Computed values

compound	system	theory	remark	result
fluorinated silicate glass (SiOF) containing 7 at.% F (Si$_{36}$F$_{8}$O$_{68}$ cell)	one triplet O2 molecule, at one cell's bottleneck, in a ring of 7 Si and 7 O atoms, centred 2.06 Å from the nearest atom of the undisturbed glass, closest contact O to O 2.57 Å, at the transition state	r²SCAN+rVV10	the glass is a bond-switching model; the search can miss sites where the gas takes an electron or reacts	QTAIM charge of the molecule -0.03 e; molecular spin moment ratio μ$_{mol}$/μ$_{free}$ 0.98; guest molecule bond length 1.226 angstrom; largest atomic displacement u$_{max}$ (glass atoms only) 0.55 angstrom; deformation energy of the glass 0.24 eV
Si$_{4}$O$_{5}$N$_{2}$ (amorphous)	one H2O molecule, energetically preferred site in one glass model, centered 2.66 Å from the nearest atom of the unperturbed network, closest approach H–O at 2.11 Å, guest at rest	r²SCAN+rVV10	a learned potential made the glass; for the intact gas, which may also react with the glass	QTAIM charge of the molecule 0.02 e; largest bond distance within the molecule 0.971 angstrom; largest atomic displacement u$_{max}$ (glass atoms only) 0.10 angstrom; deformation energy of the glass 0.16 eV
Al$_{3}$O$_{3}$N (amorphous)	one H2 molecule, energetically preferred site in one glass model, centered 2.27 Å from the nearest atom of the unperturbed network, closest approach H–O at 2.07 Å, guest at rest	r²SCAN+rVV10	a learned potential made the glass; for the intact gas, which may also react with the glass	QTAIM charge of the molecule -0.03 e; guest molecule bond length 0.748 angstrom; largest atomic displacement u$_{max}$ (glass atoms only) 0.13 angstrom; deformation energy of the glass 0.09 eV
amorphous SiBCN containing 8 atomic percent hydrogen (modeled as Si$_{28}$B$_{24}$N$_{54}$C$_{8}$H$_{10}$)	one triplet O2 molecule, transition state at the bottleneck of one simulation cell, in a ring of 7 Si, 4 B and 11 N atoms, centered 1.86 Å from the nearest atom of the unperturbed glass, shortest contact O–H 2.14 Å	r²SCAN+rVV10	the glass is a bond-switching model; the search can miss sites where the gas takes an electron or reacts; for the intact gas, which may also react with the glass	QTAIM charge of the molecule -0.09 e; molecular spin moment ratio μ$_{mol}$/μ$_{free}$ 0.96; guest molecule bond length 1.229 angstrom; largest atomic displacement u$_{max}$ (glass atoms only) 0.44 angstrom; deformation energy of the glass 0.22 eV
Si$_{32}$C$_{16}$O$_{48}$H$_{32}$ supercell representing OSG (SiCOH) with one CH$_{2}$ bridge per three oxygen bridges	one H2 molecule, transition state at the bottleneck of one cell, ring of 9 Si, 1 C and 8 O atoms, centered 2.17 Å from the nearest atom of the unperturbed glass, shortest contact H–H 2.06 Å	r²SCAN+rVV10	the glass is a bond-switching model	QTAIM charge of the molecule 0.00 e; guest molecule bond length 0.738 angstrom; largest atomic displacement u$_{max}$ (glass atoms only) 0.30 angstrom; deformation energy of the glass 0.08 eV
amorphous H$_{12}$Si$_{108}$ (a-Si:H, 10 at.% H)	one NO molecule, at the top of the barrier in one periodic cell's bottleneck, closest contact 2.09 Å between O of the gas and H of the glass, opening centred 1.35 Å from the nearest atom of the undisturbed structure	r²SCAN+rVV10	a learned potential made the glass; the search can miss sites where the gas takes an electron or reacts; for the intact gas, which may also react with the glass; the gas reacts beyond the saddle	QTAIM charge of the molecule -0.20 e; molecular spin moment ratio μ$_{mol}$/μ$_{free}$ 0.92; guest molecule bond length 1.175 angstrom; largest atomic displacement u$_{max}$ (glass atoms only) 0.85 angstrom; deformation energy of the glass 0.73 eV
amorphous SiO2	one HCl molecule, at one cell's bottleneck, in a ring of 7 Si and 7 O atoms, centred 2.22 Å from the nearest atom of the undisturbed glass, closest contact H to O 2.04 Å, at the transition state	r²SCAN+rVV10	a learned potential made the glass	QTAIM charge of the molecule -0.01 e; guest molecule bond length 1.271 angstrom; largest atomic displacement u$_{max}$ (glass atoms only) 0.40 angstrom; deformation energy of the glass 0.61 eV
hydrogenated amorphous carbon (a-C:H) with 36% H (modelled as C96H54)	one NO molecule, at one cell's bottleneck, in a ring of 21 C atoms, centred 1.29 Å from the nearest atom of the undisturbed glass, closest contact O to H 2.07 Å, at the transition state	r²SCAN+rVV10	the glass is a bond-switching model; the search can miss sites where the gas takes an electron or reacts	QTAIM charge of the molecule -0.17 e; molecular spin moment ratio μ$_{mol}$/μ$_{free}$ 0.97; guest molecule bond length 1.181 angstrom; largest atomic displacement u$_{max}$ (glass atoms only) 0.85 angstrom; deformation energy of the glass 0.53 eV
porous organosilicate glass (SiCOH) with two methyl groups to three Si (modelled as Si27C18O45H54)	one HF molecule, at one cell's lowest site, centred 2.24 Å from the nearest atom of the undisturbed glass, closest contact H to O 1.64 Å, at rest	r²SCAN+rVV10	the glass is a bond-switching model	QTAIM charge of the molecule -0.05 e; guest molecule bond length 0.958 angstrom; largest atomic displacement u$_{max}$ (glass atoms only) 0.18 angstrom; deformation energy of the glass 0.05 eV
amorphous Si-O-C network in which 9% of the atoms are C and none are H (model stoichiometry Si$_{42}$C$_{10}$O$_{64}$)	one HCl molecule, transition state at a single cell's bottleneck: centre to nearest atom of the empty glass 2.43 Å, ring composition 9 Si and 9 O, shortest guest–glass separation H···O 2.16 Å	r²SCAN+rVV10	the glass is a bond-switching model; for the intact gas, which may also react with the glass; the top is approximate, as no saddle converged	QTAIM charge of the molecule 0.00 e; guest molecule bond length 1.278 angstrom; largest atomic displacement u$_{max}$ (glass atoms only) 0.35 angstrom; deformation energy of the glass 0.31 eV
Si$_{40}$C$_{44}$H$_{60}$ model of a-SiC:H at 42 at% H	one H2 molecule, guest stationary in the most stable position of one cell, its centre 2.15 Å from the nearest atom of the empty glass, nearest guest–host pair H–H at 2.08 Å	r²SCAN+rVV10	the glass is a bond-switching model	QTAIM charge of the molecule -0.01 e; guest molecule bond length 0.747 angstrom; largest atomic displacement u$_{max}$ (glass atoms only) 0.09 angstrom; deformation energy of the glass 0.01 eV
phosphorus-doped oxide (PSG) with 1 P per 8 Si (Si$_{32}$P$_{4}$O$_{74}$ cell)	one H2O molecule, energetically preferred site in one glass model, centered 1.96 Å from the nearest atom of the unperturbed network, closest approach H–O at 1.63 Å, guest at rest	r²SCAN+rVV10	the glass is a bond-switching model	QTAIM charge of the molecule -0.01 e; largest bond distance within the molecule 1.006 angstrom; largest atomic displacement u$_{max}$ (glass atoms only) 0.63 angstrom; deformation energy of the glass 1.30 eV
amorphous SiOCN with 11% H (modelled as Si40O40N18C10H14)	one CO molecule, at one cell's bottleneck, in a ring of 8 Si, 1 C, 2 N and 5 O atoms, centred 2.18 Å from the nearest atom of the undisturbed glass, closest contact C to H 2.36 Å, at the transition state	r²SCAN+rVV10	the glass is a bond-switching model; for the intact gas, which may also react with the glass	QTAIM charge of the molecule -0.03 e; guest molecule bond length 1.139 angstrom; largest atomic displacement u$_{max}$ (glass atoms only) 0.24 angstrom; deformation energy of the glass 0.10 eV
Sc$_{2}$O$_{3}$ (amorphous)	one H2O molecule, energetically preferred site in one glass model, centered 1.94 Å from the nearest atom of the unperturbed network, closest approach H–O at 1.26 Å, guest at rest	r²SCAN+rVV10	a learned potential made the glass; bonds of the glass change; for the intact gas, which may also react with the glass	QTAIM charge of the molecule -0.09 e; largest bond distance within the molecule 1.121 angstrom; largest atomic displacement u$_{max}$ (glass atoms only) 0.83 angstrom; deformation energy of the glass 1.36 eV
Si$_{28}$B$_{6}$P$_{4}$O$_{75}$ glass (a borophosphosilicate with Si, B and P in the atomic proportions 14:3:2)	one N2 molecule, at the saddle point in the ring of 4 Si, 1 B, 2 P and 7 O atoms forming one cell's bottleneck, centered 1.9 Å from the closest atom of the undeformed glass, with a closest contact of 2.45 Å between N and O	r²SCAN+rVV10	the glass is a bond-switching model	QTAIM charge of the molecule -0.04 e; guest molecule bond length 1.113 angstrom; largest atomic displacement u$_{max}$ (glass atoms only) 0.66 angstrom; deformation energy of the glass 0.70 eV
Si$_{3}$N$_{4}$ (amorphous)	one N2 molecule, guest stationary in the most stable position of one cell, its centre 2.63 Å from the nearest atom of the empty glass, nearest guest–host pair N–N at 2.55 Å	r²SCAN+rVV10	a learned potential made the glass; for the intact gas, which may also react with the glass	QTAIM charge of the molecule -0.14 e; guest molecule bond length 1.111 angstrom; largest atomic displacement u$_{max}$ (glass atoms only) 0.18 angstrom; deformation energy of the glass 0.17 eV